Simulation summary

crystal & symmetry & case & functional & remark & formation energy [eV] \\
\hline
Si2CGe & Pmc21 & neutral Si vacancy (site 4 of 4), 32-atom cell, from the pure elements & HSE06 & doubtful: it includes the strain energy of another functional's geometry & 2.32 \\
K$_{3}$TaNb$_{2}$O$_{9}$ & #6 & neutral Nb monovacancy (VNb) (site 1 of 2), 30-atom cell, chemical potentials of the pure elements & LDA & doubtful: it includes the strain energy of another functional's geometry & 18.04 \\